Computed values

- O vacancy with 2 of its neighboring O swapped for 2 N, near the a-SiO2/a-InGaZnO4 interface, 0.3 angstroms inside the SiO2 (amorphous) from interface 1: TASK (remark: one site in one model; a metastable level in HSE06; involves a charge at which two N have bonded as N2 or its anion; the defect moves or rebonds away from this site; includes a wider rearrangement of the stack; an unsure charge correction; the same calculation in HSE06 missed its lab check) (+4/+3) charge transition level above the VBM of amorphous InGaZnO4 1.49 eV, (+3/+2) charge transition level above the VBM of amorphous InGaZnO4 2.23 eV